When an In atom (neighbours O at 2.03, 2.05, 2.06, 2.17 and 2.37 Å; nearest metal Zn at 3.23 Å; 3.92 Å from the defect) at an O vacancy (charge +1; the missing O was bonded to 1 In, 1 Ga and 2 Zn; nearest metals Zn at 2.2 Å, Ga at 2.3 Å, In at 2.5 Å, Zn at 2.7 Å and Zn at 2.9 Å) in amorphous In-Ga-Zn oxide (In:Ga:Zn = 1:1:2) is calculated with LAK on r2SCAN geometries (remark: not checked against measurements; a learned potential made the glass; the isotropic part lacks core polarization; this form is never the stable one in HSE06), the ¹¹⁵In Fermi contact hyperfine coupling is 53.6 MHz, the ¹¹⁵In hyperfine coupling tensor principal component (smallest in magnitude) is 52.5 MHz, the middle eigenvalue of the In-115 hyperfine matrix (ordered by magnitude) is 53.0 MHz and the ¹¹⁵In A-tensor principal value (largest by absolute value) is 55.2 MHz.